Computed values

PBEsol gives a Mn substitutional on Ga in monoclinic Ga<sub>2</sub>O<sub>3</sub> (octahedral Ga site, neutral charge state with 4 unpaired electrons) a distance from Mn to O (the 5th nearest O) of 2.07 Å, a stretching force constant between Mn and O (the 5th nearest O) of 3.3 eV/Å², a distance from Mn to O (the 6th nearest O) of 2.22 Å and a stretching force constant between Mn and O (the 6th nearest O) of 0.8 eV/Å².